First-principles data

Calculations on ScMgHfNb2Al5 (space group R-3m) with PBEsol yield a net moment of 0.0 μB/atom. Calculations on LiLu3Cu2S6 (space group P31m) with r²SCAN yield a net moment of 0.0 μB/atom. Calculations on SrCoN (space group P42/mmc) with r²SCAN yield a net moment of 0.0 μB/atom. Calculations on Zn2(NH2)F3 (space group Pmn21) with r²SCAN yield a net moment of 0.0 μB/atom. Calculations on MgW2N4 (space group R-3m) with r²SCAN yield a net moment of 0.0 μB/atom. Calculations on Mn2Fe2BAs2 (space group I4/m) with r²SCAN yield a net moment of 1.5 μB/atom. Calculations on LiCuZnSiS4 (space group Pc) with r²SCAN yield a net moment of 0.0 μB/atom. With r²SCAN, we obtain for Zr6Pt7Ga16 (space group Fm-3m) a net moment of 0.0 μB/atom. With HSE06, we obtain for FeOCl-type TiOCl (space group Pmmn) a net moment of 0.0 μB/atom. With r²SCAN, we obtain for Ni3Zr8N8S8 (space group R-3m) a net moment of 0.2 μB/atom. With r2SCAN+rVV10, we obtain for InAl3Sb4 (space group Pmm2) a net moment of 0.0 μB/atom. Calculations on Ba8Bi3AsSe2 (space group P21/m) with r²SCAN yield a net moment of 0.0 μB/atom. With r²SCAN, we obtain for CoPtP (space group Pmn21) a net moment of 0.0 μB/atom. Calculations on NaSc6OsBr12 (space group R-3) with r²SCAN yield a net moment of 0.0 μB/atom. With r2SCAN+rVV10, we obtain for B2AsP (space group Pca21) a net moment of 0.0 μB/atom. With r²SCAN, we obtain for LuScIn4O4 (space group R-3m) a net moment of 0.0 μB/atom. With r2SCAN+rVV10, we obtain for Ge4Se (space group Cmcm) a net moment of 0.0 μB/atom. Calculations on CsCu7Sn8 (space group P-3m1) with r2SCAN+rVV10 yield a net moment of 0.0 μB/atom. Calculations on HfTaCo3Ga (space group Cmc21) with r²SCAN (remark: the magnetic order is undecided) yield a net moment of 0.0 μB/atom. Calculations on MgMoN2 (space group P63/mmc) with r2SCANh yield a net moment of 0.0 μB/atom. Calculations on Fe2Ni3Al (space group C2/m) with r²SCAN yield a net moment of 1.2 μB/atom. With HSE06, we obtain for K3TaNb2O9 (space group P-3) a net moment of 0.0 μB/atom. Calculations on Ca3ScAlSiS8 (space group P21/c) with r²SCAN yield a net moment of 0.0 μB/atom. Calculations on Ca4SnAs4 (space group P-43n) with r²SCAN yield a net moment of 0.0 μB/atom. With r2SCAN+rVV10, we obtain for Zn2BeTe3 (space group Imm2) a net moment of 0.0 μB/atom. With r²SCAN, we obtain for Fe6CuAlC (space group F-43m) a net moment of 1.6 μB/atom. Calculations on Li2CuF4 (space group Fd-3m) with r2SCAN+rVV10 (remark: the magnetic order is undecided) yield a net moment of 0.0 μB/atom. With r2SCAN+U, we obtain for HgMnTeO6 (space group P312) a net moment of 0.3 μB/atom. Calculations on Lu15Co16Ni17 (space group F-43m) with r²SCAN yield a net moment of 0.4 μB/atom. Calculations on Zn2Be3Ge2Si3N10 (space group Pmc21) with HSE06 yield a net moment of 0.0 μB/atom. With r²SCAN, we obtain for Nb6AlPb (space group P4/nmm) a net moment of 0.0 μB/atom. With r²SCAN, we obtain for MoRe2C (space group P3m1) a net moment of 0.0 μB/atom.